La2CrIr3P4 (space group P-4m2), neutral Cr-on-P antisite (site 1 of 3), 30-atom cell; r²SCAN (remark: not the ground state); electronic DOS in a window of about ±0.4 eV centered on the Fermi energy 0.415 states/eV per atom; spin polarization around the Fermi energy 7.27 %; net spin magnetization integrated over the cell 10.76 Bohr magnetons; maximum local spin moment 3.004 Bohr magnetons
(100) Au2AgIn2 surface (space group Pmmn), 9.2 Å film; HSE; electronic DOS in a window of about ±0.2 eV centered on the Fermi energy 0.285 states/eV per atom